Calculated properties

Task: estimate the strained cells' stresses (r2SCAN+rVV10) result for ZnCd2Hg2Te5 in C2 (temperature: 900, bands: hse06, carriers: holes, doping: 19).
Answer: longitudinal elastic modulus (AMSET input) 65 GPa

Q: What does r2SCAN give for Rh3Y2Ge in R-3m (wavelength: 1240, thickness: 10)?
A: The minimum principal-axis plasma energy ħω_p,min is 3.47 eV, the plasma frequency anisotropy ωp,mid/ωp,max along the principal axes is 0.61, the optical reflectance for 1240 nm light is 61 %, the plasmonic FOM (−Re ε/Im ε) at 1240 nm is 0.00, the L* is 81 and the CIE a* is 0.00.